First-principles data

| Formula | Symmetry | System | Theory | Average volume per atom [Å³/atom] |
|---|---|---|---|---|
| PdO₂ | P6₃mc | +0.5% equibiaxial strain in (0001) | PET-OMat-S+D3(BJ) (machine-learned potential) | 11.6 |
| RbAgS | P6̄m2 | - | r2SCAN meta-GGA | 27.1 |